DFT results

[DFT-PBEsol] CInTi2 MAX phase: atomic volume = 15 Å³/atom
[DFT-r2SCAN] AlLa2O6Sc (R-3, #148): atomic volume = 12 Å³/atom
[MACE-MPA-0 (machine-learned potential)] B2Ca3N6Zn3 (I4mm, #107): atomic volume = 13 Å³/atom
[DFT-PBE] C2Ge3Si3 (P3m1, #156): DOS near EF (about ±0.4 eV) = 0.147 states/eV per atom
[DFT-HSE06] wurtzite GaAs (P63mc), (11-20) surface, 4.0 Å film: valence band maximum below the vacuum level = 5.9 eV [lab value: GaAs (F-43m): ionisation energy = 5.5 eV (photoemission threshold)]
[DFT-PBE] AlGaP2 (P-4m2, #115): cell length a = 3.895 Å, c = 5.502 Å
[DFT-PBEsol] Pb2SSe (R-3m, #166), (11-20)-oriented surface, 4.2 Å film: valence band maximum below the vacuum level = 4.8 eV
[DFT-PBE] Heusler Co2GaMn, (110)-oriented surface, 8.1 Å film: vacuum work function = 4.7 eV
[revPBE] O4VW (Pc, #7): DOS near EF (about ±0.4 eV) = 0.363 states/eV per atom, degree of spin polarisation around EF = 0.92 %, largest on-site spin moment = 1.591 μB
[DFT-r2SCAN] BiRuO3 (R3c) (remark: doubtful): DOS near EF (about ±0.4 eV) = 0.587 states/eV per atom
[PBE+D3(BJ)] ClMnPZn (R3m, #160), sheet, 2 layers (remark: not the ground state; doubtful: the k-mesh, or the interpolation on it, may be too coarse): magnetic moment per atom = 1.2 Bohr magnetons per atom
[DFT-r2SCAN] ThPdSn (F-43m), As substituting for Sn, 25% As: cell length a = 6.730 Å, doped-site bond distance d_avg, averaged over the 4 nearest neighbours = 2.934 Å, volume change per atom = -2.163 %